Computed values

With r2SCAN+rVV10, we obtain for a free-standing (001) film of 4 cation layers cut from anatase (I41/amd) TiO2 (bare) (remark: not checked against measurements; the k-mesh can miss a band edge) a χ (bulk CBM, two-surface average) of 4.69 eV.

With HSE06 on r2SCAN+rVV10 geometries, we obtain for an unsupported 6-cation-layer HfO2 (100) slab cleaved from the monoclinic P21/c phase (2 O removed per 27 Å² of each surface, with 2 F added in place of each) (remark: not checked against measurements; the k-mesh can miss a band edge) a χ (bulk CBM, two-surface average) of 2.63 eV.

With r2SCAN+rVV10, we obtain for an isolated ZnO(11-20) slab of 10 cation planes built from the P6_3mc wurtzite phase (double-sided H2O adsorption, 4 per side per 29 Å² cell) (remark: not checked against measurements; some molecules are loosely bound and turn easily; sensitive to the arrangement of H; the k-mesh can miss a band edge) a χ (bulk CBM, two-surface average) of 5.20 eV.

With one-shot HSE06 on r2SCAN+rVV10 orbitals and geometries, we obtain for an unsupported (111) nanosheet comprising 8 cationic layers of orthorhombic Pca21-ZrO2 (polar axis [001], F-substituted surfaces, 4 O per 46 Å² on each face exchanged for 2 F apiece) (remark: not checked against measurements; the k-mesh can miss a band edge) an electron affinity (EA) based on the bulk conduction band edge, on the face with positive polarisation charge of 2.99 eV and a bulk-based EA of the negatively polarized surface of 4.89 eV.

With one-shot HSE06 on r2SCAN+rVV10 orbitals and geometries, we obtain for an unsupported (010) nanosheet comprising 6 cationic layers of orthorhombic Pca21-Hf0.5Zr0.5O2 (polar c axis, alternating Hf and Zr planes, under -3% biaxial strain, clean surfaces) (remark: not checked against measurements; the k-mesh can miss a band edge) a χ (bulk CBM, two-surface average) of 2.84 eV.

With one-shot HSE06 on r2SCAN+rVV10 orbitals and geometries, we obtain for a free-standing (100) film of 6 cation layers cut from body-centred tetragonal (P42/mnm) AlN (indexed on a 5.3 × 5.3 × 3.1 Å cell, bare) (remark: not checked against measurements; the k-mesh can miss a band edge) a χ (bulk CBM, two-surface average) of 1.58 eV.

Calculations on a free-standing (001)-cut membrane of rutile-structured SnO2 (P42/mnm) comprising 16 cationic layers (before adsorption) with r2SCAN+rVV10 (remark: not checked against measurements; the k-mesh can miss a band edge) yield a χ (bulk CBM, two-surface average) of 4.82 eV.